Simulation summary

When the La-Hf-Pd compound La3HfPd12 [P4/mmm, No. 123] is calculated with DFT (r2SCAN), the imaginary dielectric function ε_2 (interband only) at 0.5 eV is 24, the imaginary dielectric function ε_2 (interband only) at 0.75 eV is 7.8, the imaginary dielectric function ε_2 (interband only) at 1 eV is 3.4, the imaginary dielectric function ε_2 (interband only) at 1.25 eV is 2.7, the imaginary dielectric function ε_2 (interband only) at 1.5 eV is 2.8 and the imaginary dielectric function ε_2 (interband only) at 2 eV is 22.

We ran DFT (r2SCAN) on HfZr2IrAu2Al3 [Amm2, No. 38] and found that its modulus of elasticity in shear is 75.5 GPa, its E-modulus is 195 GPa, its Poisson ratio is 0.29, its ρ is 10.5 g/cm³, its hydrostatic bulk modulus is 156 GPa and its Ranganathan–Ostoja-Starzewski anisotropy index is 0.35.

We ran hybrid DFT (HSE06) on strontium zinc aluminum oxide (Sr3ZnAl4O10) [Pca21, No. 29] and found that its calculated band gap is 5.39 eV.

When K2MoO3S [C2/m, No. 12] is calculated with DFT (r2SCAN), the C44 is 4.5 GPa, the C55 is 16.1 GPa, the C66 is 4.1 GPa, the C15 is 0.7 GPa, the C25 is 2.7 GPa and the C35 is 9.1 GPa.